Pt4Ge (space group I4/m); r²SCAN; ΔH$_{f}$: -0.11 eV per atom
Li$_{4}$Fe$_{4}$V$_{4}$O$_{16}$H (space group P1); r2SCAN+U; ΔH$_{f}$: -2.10 eV per atom
BiAgF$_{4}$ (space group P4/mmm); r2SCAN0; ΔH$_{f}$: -2.15 eV per atom
Sc$_{6}$Cs$_{2}$S$_{9}$ (space group P$\bar{3}$1m); r2SCAN+rVV10; ΔH$_{f}$: -2.10 eV per atom
Ni$_{5}$Fe$_{4}$P$_{4}$ (space group I4/m); r²SCAN; ΔH$_{f}$: -0.20 eV per atom
Mo$_{7}$WEr$_{8}$O$_{24}$ (space group P2$_{1}$/c); r2SCAN+U; ΔH$_{f}$: -2.98 eV per atom
CaSr$_{3}$Ba$_{2}$Si$_{2}$O$_{10}$ (space group Cmcm); HSE; ΔH$_{f}$: -3.03 eV per atom
monoclinic Ag2BeSiSeS3 (space group Pc); r2SCAN+rVV10; ΔH$_{f}$: -0.60 eV per atom
Al$_{3}$AuRh (space group P3m1); r²SCAN; ΔH$_{f}$: -0.74 eV per atom
Li2FeO2 (space group C2/m); r2SCAN+U; ΔH$_{f}$: -1.80 eV per atom
TaTlF$_{6}$ (space group P2/c); r2SCANh; ΔH$_{f}$: -3.23 eV per atom
Sn$_{2}$KSb$_{2}$ (space group C2/m); r2SCAN+rVV10; ΔH$_{f}$: -0.26 eV per atom
CuPt$_{4}$W$_{2}$ (space group I4/mmm); r²SCAN; ΔH$_{f}$: -0.28 eV per atom
K$_{2}$SeS$_{4}$ (space group P$\bar{4}$); HSE06+D3; ΔH$_{f}$: -0.53 eV per atom
TiBiNaO$_{4}$ (space group Pbcm); r2SCAN+rVV10; ΔH$_{f}$: -2.33 eV per atom
HfGa$_{2}$NaSiN$_{5}$ (space group Pm); r²SCAN; ΔH$_{f}$: -1.01 eV per atom
Ni3Nb7O20 (space group Cmmm); r²SCAN; ΔH$_{f}$: -2.55 eV per atom
ZrMoN (space group P4/nmm); r2SCAN+rVV10; ΔH$_{f}$: -1.33 eV per atom
LiNd3CuHf(SO4)4(TeO3)4 (space group P1); r2SCAN+U; ΔH$_{f}$: -2.13 eV per atom
Al$_{2}$YGe$_{2}$ (space group P$\bar{3}$m1); r²SCAN; ΔH$_{f}$: -0.49 eV per atom
Sc$_{10}$K$_{3}$S$_{15}$ (space group C2/m); r²SCAN; ΔH$_{f}$: -2.12 eV per atom
magnesium fluoride (space group P$\bar{3}$m1); HSE; ΔH$_{f}$: -3.58 eV per atom [experimental value: MgF2 (P42/mnm): formation enthalpy = -1124.2 kJ/mol, or -3.8839 eV/atom (298 K)]
CuThCsPo$_{3}$ (space group P2$_{1}$/m); r2SCAN+rVV10; ΔH$_{f}$: -0.87 eV per atom
CsLiO (space group Cmce); HSE; ΔH$_{f}$: -1.38 eV per atom
Si$_{3}$PH (space group P3m1); r2SCAN+rVV10; ΔH$_{f}$: 0.00 eV per atom
Cd$_{3}$I$_{5}$ (space group C2/m); r2SCAN+rVV10; ΔH$_{f}$: -0.64 eV per atom
Zr$_{2}$LaN$_{4}$ (space group Pnma); r²SCAN; ΔH$_{f}$: -1.53 eV per atom
MoNb$_{4}$S$_{4}$ (space group I4/m); r²SCAN; ΔH$_{f}$: -0.94 eV per atom
manganese uranate (space group Pbcn); r²SCAN; ΔH$_{f}$: -2.92 eV per atom
Al$_{2}$Mg$_{2}$Ba$_{2}$Li$_{2}$GeSiN$_{8}$ (space group P$\bar{4}$); HSEsol; ΔH$_{f}$: -1.05 eV per atom
LiBa2Sr2BiTe3 (space group P63/mmc); r2SCAN+rVV10; ΔH$_{f}$: -1.72 eV per atom
Hf$_{3}$InB$_{4}$Bi (space group P3m1); r²SCAN; ΔH$_{f}$: -0.72 eV per atom